First-principles data

unsupported (010) thin film of polar orthorhombic HfO₂ (space group Pmn21) with a thickness of 6 metal-atom layers, 3.4 x 5.1 x 3.8 Å reference cell for hkl, uncovered surfaces by r2SCAN+rVV10 (remark: the same calculation in HSE06 missed its lab check; the k-mesh can miss a band edge) -> ionisation energy (from the bulk band edge, mean of both faces) 8.47 eV
slab model of the orthorhombic Pca21 ZrO₂ (110) surface (free-standing, 8 cation layers), c as the polar axis, biaxial strain of -3%, no adsorbates by r2SCAN+rVV10 (remark: not checked against measurements; it may have no barrier to the lower form; only metastable; the k-mesh can miss a band edge) -> ionisation energy (face with the higher vacuum level) 5.90 eV, ionisation energy (face with the lower vacuum level) 5.03 eV, electron affinity (face with the higher vacuum level) 2.57 eV, electron affinity (face with the lower vacuum level) 1.70 eV, computed band gap (counting any surface states) 3.33 eV
a free-standing (100) film of 6 cation layers cut from monoclinic (P21/c) Hf0.5Zr0.5O2, Hf and Zr in alternate planes, with 1 HF taken up on each face per 27 Å² cell by r2SCAN+rVV10 (remark: not checked against measurements; sensitive to the arrangement of H; the k-mesh can miss a band edge) -> ionisation energy (mean of both faces) 8.32 eV, electron affinity (mean of both faces) 3.92 eV, computed band gap (counting any surface states) 4.40 eV